Calculated properties

1. CuAl5S8 thiospinel: r2SCAN meta-GGA elastic stiffness constant C11 138 GPa, elastic stiffness constant C12 77.8 GPa, elastic stiffness constant C44 72.1 GPa
2. Ni(UO2)2(PO4)2·12H2O in P-1: r²SCAN+U+rVV10 elastic stiffness constant C24 -3.2 GPa, elastic stiffness constant C25 -4.1 GPa, elastic stiffness constant C26 8.3 GPa, elastic stiffness constant C34 -4.8 GPa, elastic stiffness constant C35 1.2 GPa, elastic stiffness constant C36 -0.7 GPa
3. La2MgSnO6 in P21/c: r2SCAN meta-GGA elastic stiffness constant C44 95.9 GPa, elastic stiffness constant C55 83.8 GPa, elastic stiffness constant C66 71.9 GPa, elastic stiffness constant C15 2.3 GPa, elastic stiffness constant C25 0.8 GPa, elastic stiffness constant C35 -1.7 GPa
4. WMoTeSe3 in P-6m2: r²SCAN+rVV10 elastic stiffness constant C11 180 GPa, elastic stiffness constant C12 40.3 GPa, elastic stiffness constant C13 11.2 GPa, elastic stiffness constant C33 47.3 GPa, elastic stiffness constant C44 16.2 GPa
5. Sc7NBr12 in R-3: r²SCAN+rVV10 elastic stiffness constant C15 0.4 GPa
6. warwickite MgScO(BO3): r2SCAN meta-GGA elastic stiffness constant C44 52.0 GPa, elastic stiffness constant C55 112 GPa, elastic stiffness constant C66 44.1 GPa
7. Sr4ZrN4 in P-1: r2SCAN meta-GGA elastic stiffness constant C11 133 GPa, elastic stiffness constant C12 47.1 GPa, elastic stiffness constant C13 58.4 GPa, elastic stiffness constant C22 142 GPa, elastic stiffness constant C23 44.0 GPa, elastic stiffness constant C33 118 GPa
8. RuMo2S4 in P-1: r2SCAN meta-GGA elastic stiffness constant C44 23.7 GPa, elastic stiffness constant C55 20.1 GPa, elastic stiffness constant C66 25.6 GPa, elastic stiffness constant C14 2.1 GPa, elastic stiffness constant C15 -4.1 GPa, elastic stiffness constant C16 3.0 GPa
9. NdMg5Ni in Cmcm: r2SCAN meta-GGA elastic stiffness constant C11 70.0 GPa, elastic stiffness constant C12 38.0 GPa, elastic stiffness constant C13 46.5 GPa, elastic stiffness constant C22 85.8 GPa, elastic stiffness constant C23 27.1 GPa, elastic stiffness constant C33 63.6 GPa
10. Ni3Ga4 in Ia-3d: r2SCAN meta-GGA elastic stiffness constant C11 236 GPa, elastic stiffness constant C12 115 GPa, elastic stiffness constant C44 78.9 GPa
11. C7H8O2S in P-1: r²SCAN+rVV10 elastic stiffness constant C24 -0.2 GPa, elastic stiffness constant C25 1.9 GPa, elastic stiffness constant C26 0.0 GPa, elastic stiffness constant C34 8.3 GPa, elastic stiffness constant C35 0.7 GPa, elastic stiffness constant C36 1.0 GPa
12. CuV(PO4)2 in P21/m: r2SCAN meta-GGA elastic stiffness constant C44 48.5 GPa, elastic stiffness constant C55 48.3 GPa, elastic stiffness constant C66 24.0 GPa, elastic stiffness constant C15 10.7 GPa, elastic stiffness constant C25 6.8 GPa, elastic stiffness constant C35 28.7 GPa
13. SrIn4Ga2 in Cmmm: r2SCAN meta-GGA (remark: elastically unstable) elastic stiffness constant C44 -7.8 GPa, elastic stiffness constant C55 4.3 GPa, elastic stiffness constant C66 -6.5 GPa
14. SrAgIn2 in Cmcm: r2SCAN meta-GGA elastic stiffness constant C11 85.3 GPa, elastic stiffness constant C12 36.4 GPa, elastic stiffness constant C13 39.3 GPa, elastic stiffness constant C22 75.5 GPa, elastic stiffness constant C23 20.0 GPa, elastic stiffness constant C33 81.9 GPa
15. ScTiP in P4/nmm: r2SCAN meta-GGA elastic stiffness constant C11 199 GPa, elastic stiffness constant C12 102 GPa, elastic stiffness constant C13 73.4 GPa, elastic stiffness constant C33 243 GPa, elastic stiffness constant C44 86.8 GPa, elastic stiffness constant C66 109 GPa
16. MgNbRh2 in I4/mmm: r2SCAN meta-GGA elastic stiffness constant C11 260 GPa, elastic stiffness constant C12 147 GPa, elastic stiffness constant C13 165 GPa, elastic stiffness constant C33 257 GPa, elastic stiffness constant C44 88.4 GPa, elastic stiffness constant C66 112 GPa
17. Ti3Rh in Cmcm: r2SCAN meta-GGA elastic stiffness constant C44 65.7 GPa, elastic stiffness constant C55 70.5 GPa, elastic stiffness constant C66 53.9 GPa
18. Tl2Cu2SnS4 in Ibam: r2SCAN meta-GGA elastic stiffness constant C44 4.9 GPa, elastic stiffness constant C55 21.1 GPa, elastic stiffness constant C66 22.3 GPa
19. K2SnO2 in P212121: r2SCAN meta-GGA elastic stiffness constant C44 16.2 GPa, elastic stiffness constant C55 12.1 GPa, elastic stiffness constant C66 21.4 GPa
20. Y3Ni2Ga7 in Cmmm: r2SCAN meta-GGA elastic stiffness constant C44 47.5 GPa, elastic stiffness constant C55 53.7 GPa, elastic stiffness constant C66 57.7 GPa
21. ordered Ba0.5Ca0.5ZnGe in P-3m1: r2SCAN meta-GGA elastic stiffness constant C11 126 GPa, elastic stiffness constant C12 21.2 GPa, elastic stiffness constant C13 29.6 GPa, elastic stiffness constant C33 61.0 GPa, elastic stiffness constant C44 36.7 GPa, elastic stiffness constant C14 7.1 GPa
22. C5H12CuIN2S in P-1: r²SCAN+rVV10 elastic stiffness constant C44 8.5 GPa, elastic stiffness constant C55 8.3 GPa, elastic stiffness constant C66 8.5 GPa, elastic stiffness constant C14 -2.7 GPa, elastic stiffness constant C15 5.0 GPa, elastic stiffness constant C16 -0.4 GPa
23. Ca2NiAsO6 in P21/m: r²SCAN+U elastic stiffness constant C11 263 GPa, elastic stiffness constant C12 112 GPa, elastic stiffness constant C13 106 GPa, elastic stiffness constant C22 289 GPa, elastic stiffness constant C23 89.6 GPa, elastic stiffness constant C33 239 GPa
24. ScPtZn3 in Pm-3m: r2SCAN meta-GGA elastic stiffness constant C11 153 GPa, elastic stiffness constant C12 103 GPa, elastic stiffness constant C44 89.1 GPa
25. Tb2Ni2Al in Immm: r2SCAN meta-GGA elastic stiffness constant C44 22.1 GPa, elastic stiffness constant C55 35.4 GPa, elastic stiffness constant C66 53.3 GPa
26. CoFe3V2(PO4)6 in P1: r²SCAN+U elastic stiffness constant C11 199 GPa, elastic stiffness constant C12 144 GPa, elastic stiffness constant C13 119 GPa, elastic stiffness constant C22 213 GPa, elastic stiffness constant C23 126 GPa, elastic stiffness constant C33 237 GPa
27. Ba2ScGeS5 in Cmc21: r²SCAN+rVV10 elastic stiffness constant C44 19.1 GPa, elastic stiffness constant C55 33.9 GPa, elastic stiffness constant C66 32.4 GPa
28. Y8CoZn2 in C2/m: r2SCAN meta-GGA elastic stiffness constant C11 84.1 GPa, elastic stiffness constant C12 31.3 GPa, elastic stiffness constant C13 38.5 GPa, elastic stiffness constant C22 85.7 GPa, elastic stiffness constant C23 33.9 GPa, elastic stiffness constant C33 78.9 GPa
29. YMnInS3 in Cmcm: r2SCAN meta-GGA (remark: elastically unstable) elastic stiffness constant C44 -2.8 GPa, elastic stiffness constant C55 31.0 GPa, elastic stiffness constant C66 13.5 GPa
30. Er(IO3)3·2H2O in P-1: r²SCAN+rVV10 elastic stiffness constant C45 -0.8 GPa, elastic stiffness constant C46 0.9 GPa, elastic stiffness constant C56 4.0 GPa
31. Pd5Si in Cm: r2SCAN meta-GGA elastic stiffness constant C46 6.7 GPa
32. ErS2 in P21/c: r2SCAN meta-GGA elastic stiffness constant C11 190 GPa, elastic stiffness constant C12 60.9 GPa, elastic stiffness constant C13 46.9 GPa, elastic stiffness constant C22 147 GPa, elastic stiffness constant C23 58.3 GPa, elastic stiffness constant C33 147 GPa